compound, functional, result
Al in contact with 6H-SiC(0001), r²SCAN, interfacial energy σ 1.51 J m-2
MgF2(110)/rhombohedral GeTe(11-20) junction, r2SCAN+rVV10 with HSE06 band edges, VBM of MgF2 relative to GeTe -6.55 eV; CBM of MgF2 relative to GeTe 2.37 eV